First-principles data

hcp Ru (20-21)[1-210] symmetric tilt grain boundary containing Mg (areal solute density 1/0.72 nm⁻²) was studied in PBEsol (remark: the same calculation in r2SCAN missed its lab check), where its segregation energy from a substitutional site in bulk Ru (negative if bound) (most stable site) equals -1.00 eV.